Calculated properties

According to r²SCAN, a Ga atom (bonded to 4 O at 1.82 to 1.94 Å) in amorphous In-Ga-Zn oxide (In:Ga:Zn = 2:3:1) (defect-free, quenched sample 2) (remark: such values missed their lab check; a learned potential made the glass) has a NQCC C_Q for Ga-71 of -26.3 MHz and a quadrupolar asymmetry parameter η_Q of 0.59. At the LAK on r²SCAN geometries level, a Ga atom (with a share of the trapped electrons; neighbours O at 1.92, 2.07 and 2.16 Å; H at 1.70 Å; nearest metal Ga at 2.54 Å; 1.17 Å from the defect) at an O vacancy holding one H (charge -1; as H on metal; the missing O was bonded to 2 Ga and 1 Zn; nearest metals Ga at 1.2 Å, Ga at 1.8 Å, Zn at 2.5 Å, Ga at 3.3 Å and Ga at 3.3 Å) in amorphous gallium-zinc oxide (5:1 Ga:Zn) (remark: such values missed their lab check; a learned potential made the glass; metals trap two of the electrons, and in HSE06 such forms are almost never as stable as charge +1; the sign means little, as η is near 1) shows a NQCC C_Q for Ga-71 of 22.8 MHz and a quadrupolar asymmetry parameter η_Q of 0.89. According to HSE06 on r²SCAN geometries, a Ga atom (bonded to 5 O; 3.88 Å from the defect) at interstitial H (charge +1; as a hydroxyl; nearest metals Ga at 2.4 Å, Ga at 2.5 Å, Ga at 2.6 Å, Ga at 2.7 Å and Ga at 3.2 Å) in amorphous Ga₂O₃ (remark: such values missed their lab check; a learned potential made the glass) has a NQCC C_Q for Ga-71 of -24.7 MHz. At the r²SCAN with semicore states level, a Ga atom (bonded to 4 O at 1.83 to 1.89 Å) (the 2nd highest in coupling of 3 such) in amorphous In-Ga-Zn-O (In:Ga:Zn = 2:1:1) (defect-free, quenched sample 6) (remark: such values missed their lab check; a learned potential made the glass) shows a NQCC C_Q for Ga-71 of 16.4 MHz. According to r²SCAN, a Ga atom (bonded to 5 O; 3.09 Å from the defect) at an O vacancy (charge 0; the missing O was bonded to 1 In, 1 Ga and 1 Zn; nearest metals Ga at 1.4 Å, Zn at 1.6 Å, In at 2.4 Å, Ga at 3.1 Å and In at 3.4 Å) in amorphous In-Ga-Zn-O (In:Ga:Zn = 1:3:2) (remark: such values missed their lab check; a learned potential made the glass) has a NQCC C_Q for Ga-71 of -12.3 MHz and a quadrupolar asymmetry parameter η_Q of 0.62. According to LAK on r²SCAN geometries, a Ga atom (neighbours O at 1.83, 1.83 and 1.88 Å; H at 1.55 Å; nearest metal Zn at 2.90 Å; 1.55 Å from the defect) at an O vacancy holding one H (charge -1; as H on metal; the missing O was bonded to 1 In, 1 Ga and 2 Zn; nearest metals Ga at 2.0 Å, In at 2.1 Å, Zn at 2.3 Å, Zn at 2.4 Å and In at 3.6 Å) in amorphous InGaZnO₄ (remark: such values missed their lab check; a learned potential made the glass; it may ionize in a larger cell; metals trap two of the electrons, and in HSE06 such forms are almost never as stable as charge +1) has a NQCC C_Q for Ga-71 of -26.7 MHz and a quadrupolar asymmetry parameter η_Q of 0.08. At the LAK on r²SCAN geometries level, a Ga atom (bonded to 4 O; 2.71 Å from the defect) at interstitial H (charge +1; as a hydroxyl; nearest metals Ga at 2.2 Å, Zn at 2.4 Å, Zn at 2.5 Å, Zn at 2.6 Å and Ga at 2.7 Å) in amorphous gallium-zinc oxide (1:1 Ga:Zn) (remark: such values missed their lab check; a learned potential made the glass) shows a NQCC C_Q for Ga-71 of 11.3 MHz. According to HSE06 on r²SCAN geometries, a Ga atom (bonded to 4 O at 1.80 to 1.89 Å) (the lower in coupling of 2 such) in amorphous In-Ga-Zn-O (In:Ga:Zn = 2:2:1) (defect-free, quenched sample 2) (remark: such values missed their lab check; a learned potential made the glass) has a NQCC C_Q for Ga-71 of -25.6 MHz. According to LAK on r²SCAN geometries, a Ga atom (bonded to 4 O; 3.04 Å from the defect) at an O vacancy holding two H (charge +2; as one H on metal and a hydroxyl; the missing O was bonded to 2 Ga and 1 Zn; nearest metals Ga at 1.8 Å, Ga at 1.9 Å, Zn at 2.3 Å, Zn at 2.7 Å and Zn at 3.6 Å) in amorphous gallium-zinc oxide (1:2 Ga:Zn) (remark: such values missed their lab check; a learned potential made the glass) has a NQCC C_Q for Ga-71 of 11.7 MHz. According to LAK on r²SCAN geometries, a Ga atom (bonded to 4 O; 2.97 Å from the defect) at an O vacancy (charge +2; the missing O was bonded to 3 In; nearest metals In at 2.3 Å, In at 2.4 Å, In at 2.7 Å, Ga at 3.0 Å and Zn at 3.1 Å) in amorphous In-Ga-Zn-O (In:Ga:Zn = 4:2:3) (remark: such values missed their lab check; a learned potential made the glass; includes a lasting rearrangement of the glass) has a NQCC C_Q for Ga-71 of 18.0 MHz. According to LAK on r²SCAN geometries, a Ga atom (bonded to 4 O; 3.38 Å from the defect) at interstitial H (charge -1; as a hydroxyl; nearest metals Ga at 2.4 Å, In at 2.7 Å, In at 2.8 Å, Zn at 3.0 Å and In at 3.0 Å) in amorphous In-Ga-Zn-O (In:Ga:Zn = 1:1:2) (remark: such values missed their lab check; a learned potential made the glass; it may ionize in a larger cell; metals trap two of the electrons, and in HSE06 such forms are almost never as stable as charge +1; includes a lasting rearrangement of the glass) has a NQCC C_Q for Ga-71 of 11.5 MHz. At the HSE06 on r²SCAN geometries level, a Ga atom (bonded to 4 O at 1.82 to 1.85 Å) in amorphous In-Ga-Zn-O (In:Ga:Zn = 3:1:1) (defect-free, quenched sample 4) (remark: such values missed their lab check; a learned potential made the glass) shows a NQCC C_Q for Ga-71 of 11.3 MHz. At the HSE06 on r²SCAN geometries level, a Ga atom (bonded to 4 O at 1.82 to 1.88 Å) in amorphous In-Ga-Zn-O (In:Ga:Zn = 1:2:1) (defect-free, quenched sample 2) (remark: such values missed their lab check; a learned potential made the glass) shows a NQCC C_Q for Ga-71 of 11.0 MHz. At the r²SCAN level, a Ga atom (bonded to 4 O; 3.90 Å from the defect) at interstitial H (charge -1; as H on metal; nearest metals Ga at 1.5 Å, Zn at 1.7 Å, Ga at 2.9 Å, Ga at 3.3 Å and Ga at 3.4 Å) in amorphous In-Ga-Zn-O (In:Ga:Zn = 1:4:1) (remark: such values missed their lab check; a learned potential made the glass; usually not the lowest form at this charge; the sign means little, as η is near 1) shows a NQCC C_Q for Ga-71 of 21.5 MHz and a quadrupolar asymmetry parameter η_Q of 0.94. According to LAK on r²SCAN geometries, a Ga atom (bonded to 4 O; 2.78 Å from the defect) at an O vacancy holding one H (charge +1; as H on metal; the missing O was bonded to 2 In, 1 Ga and 1 Zn; nearest metals In at 2.0 Å, In at 2.2 Å, Zn at 2.5 Å, Ga at 2.8 Å and Zn at 3.6 Å) in amorphous In-Ga-Zn oxide (In:Ga:Zn = 5:1:3) (remark: such values missed their lab check; a learned potential made the glass; the structure isn't a minimum in HSE06) has a NQCC C_Q for Ga-71 of 17.8 MHz. At the HSE06 on r²SCAN geometries level, a Ga atom (bonded to 4 O; to 5 O without the defect; 2.96 Å from the defect) at interstitial H (charge -1; as a hydroxyl; nearest metals Ga at 2.5 Å, Ga at 2.5 Å, Ga at 2.7 Å, Ga at 3.0 Å and Ga at 3.1 Å) in amorphous In-Ga oxide (In:Ga = 1:5) (remark: such values missed their lab check; a learned potential made the glass; metals trap two of the electrons, and in HSE06 such forms are almost never as stable as charge +1; includes a lasting rearrangement of the glass) shows a NQCC C_Q for Ga-71 of 14.1 MHz. According to r²SCAN, a Ga atom (bonded to 4 O; 3.76 Å from the defect) at an O vacancy holding one H (charge +1; as H on metal; the missing O was bonded to 1 In, 1 Ga and 1 Zn; nearest metals In at 1.8 Å, Zn at 2.5 Å, Ga at 2.6 Å, In at 3.2 Å and Zn at 3.4 Å) in amorphous In-Ga-Zn-O (In:Ga:Zn = 1:1:4) (remark: such values missed their lab check; a learned potential made the glass) has a NQCC C_Q for Ga-71 of 15.8 MHz and a quadrupolar asymmetry parameter η_Q of 0.44. At the HSE06 on r²SCAN geometries level, a Ga atom (bonded to 4 O; 3.94 Å from the defect) at an O vacancy holding one H (charge -1; as H on metal; the missing O was bonded to 1 In and 2 Ga; nearest metals Ga at 1.9 Å, Ga at 2.1 Å, In at 2.2 Å, In at 3.5 Å and Ga at 3.7 Å) in amorphous indium-gallium oxide (1:1 In:Ga) (remark: such values missed their lab check; a learned potential made the glass; metals trap two of the electrons, and in HSE06 such forms are almost never as stable as charge +1) shows a NQCC C_Q for Ga-71 of 9.2 MHz. At the LAK on r²SCAN geometries level, a Ga atom (bonded to 5 O; to 6 O without the defect; 2.40 Å from the defect) at an O vacancy holding one H (charge -1; as H on metal; the missing O was bonded to 1 In and 3 Ga; nearest metals In at 2.0 Å, Ga at 2.1 Å, Ga at 2.2 Å, Ga at 2.4 Å and Ga at 3.2 Å) in amorphous In-Ga oxide (In:Ga = 1:2) (remark: such values missed their lab check; a learned potential made the glass; metals trap two of the electrons, and in HSE06 such forms are almost never as stable as charge +1) shows a NQCC C_Q for Ga-71 of -26.4 MHz. According to LAK on r²SCAN geometries, a Ga atom (bonded to 4 O at 1.82 to 1.93 Å) in amorphous In-Ga-Zn-O (In:Ga:Zn = 2:1:2) (defect-free, quenched sample 2) (remark: such values missed their lab check; a learned potential made the glass) has a NQCC C_Q for Ga-71 of 19.8 MHz. At the r²SCAN level, a Ga atom (neighbours O at 1.89, 1.91, 2.02, 2.03, 2.10 and 2.23 Å; nearest metal Ga at 2.99 Å; 2.65 Å from the defect) at interstitial H (charge +1; as a hydroxyl; nearest metals Ga at 2.5 Å, Ga at 2.6 Å, Ga at 2.6 Å, In at 2.8 Å and In at 2.9 Å) in amorphous indium-gallium oxide (2:1 In:Ga) (remark: such values missed their lab check; a learned potential made the glass) shows a NQCC C_Q for Ga-71 of -25.2 MHz and a quadrupolar asymmetry parameter η_Q of 0.77. At the r²SCAN level, a Ga atom (bonded to 4 O; 3.03 Å from the defect) at interstitial H (charge -1; as H on metal; nearest metals In at 1.9 Å, In at 2.0 Å, Ga at 2.8 Å, Ga at 3.0 Å and In at 3.1 Å) in amorphous In-Ga-Zn-O (In:Ga:Zn = 10:1:1) (remark: such values missed their lab check; a learned potential made the glass; usually not the lowest form at this charge) shows a NQCC C_Q for Ga-71 of 8.6 MHz and a quadrupolar asymmetry parameter η_Q of 0.65. According to HSE06 on r²SCAN geometries, a Ga atom (bonded to 4 O; 3.59 Å from the defect) at an O vacancy holding one H (charge +1; as H on metal; the missing O was bonded to 1 Ga and 3 Zn; nearest metals Zn at 1.7 Å, Zn at 1.9 Å, Zn at 2.2 Å, Ga at 2.9 Å and Zn at 2.9 Å) in amorphous In-Ga-Zn-O (In:Ga:Zn = 1:3:6) (remark: such values missed their lab check; a learned potential made the glass) has a NQCC C_Q for Ga-71 of 12.1 MHz. According to r²SCAN with semicore states, a Ga atom (bonded to 5 O at 1.86 to 2.13 Å) (the higher in coupling of 2 such) in amorphous In-Ga-Zn-O (In:Ga:Zn = 4:1:1) (defect-free, quenched sample 4) (remark: such values missed their lab check; a learned potential made the glass; the sign means little, as η is near 1) has a NQCC C_Q for Ga-71 of 9.5 MHz. At the r²SCAN level, a Ga atom (neighbours O at 1.82, 1.86 and 1.86 Å; H at 1.68 Å; nearest metal Zn at 2.91 Å; 1.68 Å from the defect) at an O vacancy holding one H (charge -1; as H on metal; the missing O was bonded to 3 Ga; nearest metals Ga at 1.9 Å, Ga at 1.9 Å, Ga at 2.3 Å, Zn at 3.2 Å and Ga at 3.3 Å) in amorphous gallium-zinc oxide (2:1 Ga:Zn) (remark: such values missed their lab check; a learned potential made the glass; metals trap two of the electrons, and in HSE06 such forms are almost never as stable as charge +1; the sign means little, as η is near 1) shows a NQCC C_Q for Ga-71 of -17.0 MHz and a quadrupolar asymmetry parameter η_Q of 0.99. At the HSE06 on r²SCAN geometries level, a Ga atom (bonded to 4 O at 1.82 to 1.88 Å) (the higher in coupling of 2 such) in amorphous In-Ga-Zn-O (In:Ga:Zn = 3:1:2) (defect-free, quenched sample 2) (remark: such values missed their lab check; a learned potential made the glass) shows a NQCC C_Q for Ga-71 of 13.4 MHz. At the LAK on r²SCAN geometries level, a Ga atom (bonded to 5 O; 3.82 Å from the defect) at an O vacancy (charge +2; the missing O was bonded to 4 In; nearest metals In at 2.4 Å, In at 2.6 Å, In at 2.6 Å, In at 2.7 Å and Ga at 3.8 Å) in amorphous In-Ga-Zn-O (In:Ga:Zn = 3:2:1) (remark: such values missed their lab check; a learned potential made the glass; the sign means little, as η is near 1) shows a NQCC C_Q for Ga-71 of -20.8 MHz. At the r²SCAN with semicore states level, a Ga atom (bonded to 5 O at 1.87 to 2.12 Å) in amorphous indium-gallium oxide (3:1 In:Ga) (defect-free, quenched sample 1) (remark: such values missed their lab check; a learned potential made the glass) shows a NQCC C_Q for Ga-71 of -15.5 MHz.